Simulation summary

crystal  symmetry  method  result
Na2 O7 W2  Cmc21  r²SCAN  elastic constant (C44) 14.9 GPa; elastic constant (C55) 68.9 GPa; elastic constant (C66) 47.4 GPa
Ag2 Cd1 Se2 Si1 Te2  C2  r2SCAN+rVV10 and r2SCAN  elastic constant (C44) 19.3 GPa; elastic constant (C55) 12.7 GPa; elastic constant (C66) 18.6 GPa; elastic constant (C15) -1.9 GPa; elastic constant (C25) 1.6 GPa; elastic constant (C35) 6.8 GPa